Calculated properties

Formula; Space group; Theory; Result
AlAuCu₄; C2/m, #12; r2SCAN meta-GGA; elastic tensor component C46 -27.4 GPa
Hf₈Si; I4/mmm, #139; r2SCAN meta-GGA; "ε″ (interband, 3 eV) 14; ε″ (interband, 5 eV) 9.9"